DFT results

compound & space group & system & theory & result \\
\hline
Ag₄TeO₄S & P2₁3, no. 198 & Cu_Ag (3-fold site), substitution level 1/16 & r2SCAN meta-GGA & cell parameter a 8.691 angstrom; average nearest-neighbor distance at the 3-coordinate dopant site 2.107 angstrom; per-atom volume change ΔV/V0 -1.685 % \\
TaNbPd & P4/nmm, no. 129 & (100) slab, 4.9 Å thick film & HSEsol+SOC & N(E) within ~0.2 eV of EF 0.784 states/eV per atom \\
RuPt₁₂Pd₃ & P4/mmm, no. 123 & - & PBEsol+DMFT & max. long-lived d moment (PM state) 0.403 Bohr magnetons; maximum instantaneous local moment of a d shell 1.646 Bohr magnetons \\
CdHg₂ZnS₄ & P3m1, no. 156 & - & HSE06 hybrid DFT & computed largest Eg near the Fermi energy 1.143 eV; computed ε(lowest unoccupied) − ε(highest occupied) 1.143 eV \\